Simulation summary

r2SCAN molecular dynamics predicts that one impact of a neutral 6.8 eV Xe atom on bare Pt(111) surface (incident at 30° from the normal, on a line that passes 0.53 Å from Pt at the top and 0.58 Å from Pt 2.3 Å below the top, slab at 0 K) (remark: one trajectory, not a mean) has a maximum penetration depth of Xe below the topmost surface atom (negative if above it) of -1.72 Å, a minimum projectile–Pt distance along the trajectory of 2.09 Å and a maximum Pt recoil energy in the slab of 2.98 eV.